Q: What does PBE0-D3(BJ)/SMD//B3LYP-D4 give for the Si–O bond-breaking reaction of H3PO4 with the zirconium silicate cluster SiF3-OZr(OH)3 in water (extra explicit waters: 3, etchant: 1 M, mechanism: associative) (remark: this method missed its lab check; includes the metal's uptake of water; the metal may hold too few waters; forms with a further bridge, which can be much lower, were left out)?
A: The Gibbs energy change ΔG for forming the prereaction complex from the separated reactants at 25 °C is -42.9 kJ/mol, the first transition-state free energy referenced to the reactants at infinite separation (silicon–oxygen bond formation, 25 °C) is -5.4 kJ/mol, the relative free energy ΔG of the adduct IM1 at 25 °C (separated reactants taken as zero) is -44.4 kJ/mol, the ΔG‡ of TS2 (2 H transfers) measured from the separated reactants at 25 °C is -7.6 kJ/mol, the G(INT2, adduct) − G(separated reactants) at 25 °C is -18.7 kJ/mol and the Gibbs free energy of the product complex relative to the separated reactants at 25 °C is 8.0 kJ/mol.